Crystal & Symmetry & System & Theory & Remark & Result \\
\hline
MoBr$_{2}$Cl$_{2}$ & C2/m & - & TASK & - & net magnetic moment μ 0.20 μB per atom \\
Ag2CuSn & Pmmn & - & DFT-r2SCAN & - & enthalpy of formation 0.08 eV/atom \\
Mg2GeO4 & Fd-3m & Ag substituting for Mg, 1 in 16 & r²SCAN+rVV10 & - & net μ$_{spin}$ per cell 1 μ_B; largest single-site spin moment (m$_{max}$) 0.446 μ_B \\
Al$_{3}$PAs$_{2}$ & Cmc2$_{1}$ & (110) slab, 11.9 Å film & TPSS & - & ionization energy 5.58 eV \\
MoPt$_{2}$Si$_{3}$ & Pmc2$_{1}$ & Mn-on-Pt substitution (MnPt) (5-fold site), 25% Mn & DFT-r2SCAN & - & a 3.476 angstrom; unit cell dimension b 9.155 angstrom; unit-cell edge length c 5.490 angstrom; avg. dopant–NN distance (5 neighbors) 2.451 angstrom; volume change per atom -1.058 % \\
scandium(III) bromide & R$\bar{3}$ & two-dimensional crystal, 1 layer & rVV10 & - & electron affinity (EA) 4.37 eV \\
CuAlTiS$_{4}$ & Imma & - & DFT-HSE06 & - & electronic density of states near the Fermi level (within about 0.4 eV) 0.027 states/eV per atom \\
HfPdAgIn & F$\bar{4}$3m & Cd-on-In substitution (CdIn), 1 in 8 & PET-OMAD-S (machine-learned potential) & - & ΔE$_{sub}$ 0.24 eV \\
beta-trigermanium tetranitride & P6$_{3}$/m & Fe-on-Ge substitution (FeGe), 1 in 18 & DFT-HSE06 & - & a 8.038 angstrom; unit-cell edge length c 3.086 angstrom; avg. dopant–NN distance (4 neighbors) 1.858 angstrom; volume change per atom 0.304 % \\
Mg$_{3}$Y$_{3}$PtPd$_{2}$ & P31m & Ag-on-Mg substitution (AgMg), 1 in 9 & DFT-r2SCAN & - & electronic density of states near the Fermi level (within about 0.4 eV) 0.668 states/eV per atom \\
Y$_{6}$Rh$_{5}$Ga & Immm & (001) slab, 14.5 Å film & vdW-DF-C09 & - & vacuum work function 2.90 eV \\
FeIrMnGa & F$\bar{4}$3m & - & DFT-HSE06 & - & electronic density of states near the Fermi level (within about 0.4 eV) 0.495 states/eV per atom; spin polarization ratio near the Fermi energy -38.40 %; largest single-site spin moment (m$_{max}$) 4.186 μ_B \\
Sn$_{8}$GeSi$_{7}$ & P$\bar{4}$ & neutral Si interstitial (Si$_{i}$), 32-atom cell & rVV10 & - & calculated HOMO-LUMO gap 0.000 eV \\
MgLa$_{2}$Zn$_{4}$Si$_{3}$ & C222 & - & DFT-PBEsol & doubtful: the k-mesh, or the interpolation on it, may be too coarse & a 5.922 angstrom; unit cell dimension b 5.930 angstrom \\
Na6CdGe2 & C2/m & Sb substituting for Cd, 1 in 4 & DFT-HSE06 & - & electronic density of states near the Fermi level (within about 0.4 eV) 0.222 states/eV per atom \\
SrCa$_{2}$Ir & Cmcm & (001) slab, 13.8 Å film & DFT-PBEsol & - & vacuum work function 2.78 eV \\
Sc4ZrN4 & I4/m & (101) surface, 11.4 Å film & HISS & - & electronic density of states near the Fermi level (within about 0.2 eV) 0.256 states/eV per atom \\
InAl$_{3}$AsSb$_{3}$ & Amm2 & - & r²SCAN+rVV10 & - & calculated maximum gap around the Fermi energy 0.741 eV; calculated HOMO-LUMO gap 0.741 eV \\
actinium oxychloride & P4/nmm & (100) slab, 8.4 Å film & DFT-r2SCAN & - & electron affinity (EA) 1.06 eV \\
Cs$_{2}$PdH$_{2}$ & Pnnm & (001) slab, 13.6 Å film & mTASK & doubtful: the result may have an error that comes from the set-up or the analysis & calculated electronic band gap 2.34 eV \\
CdHg$_{2}$Zn$_{2}$Se$_{5}$ & I$\bar{4}$m2 & (100) slab, 4.2 Å film & DFT-PBEsol & - & ionization energy 5.39 eV \\
ScRhCoSi2 & I-4m2 & neutral Rh-on-Co antisite, 25-atom cell & DFT-r2SCAN & - & average outward displacement of the defect's nearest neighbors 0.063 angstrom; maximum host-atom displacement 0.070 angstrom \\
Hf5TaRu6 & Immm & neutral Ru-on-Hf antisite (site 2 of 3), 24-atom cell, from the pure elements & MACE-MPA-0 (machine-learned potential) & - & E$_{f}$ 2.48 eV \\
CrRu$_{5}$ & Amm2 & - & DFT-r2SCAN & - & electronic density of states near the Fermi level (within about 0.4 eV) 0.920 states/eV per atom \\